ordered Hf2.5Ti0.5Rh2 (P4/mmm) | PET-OMat-S (machine-learned potential) | mean atomic volume: 17.9 Å³ per atom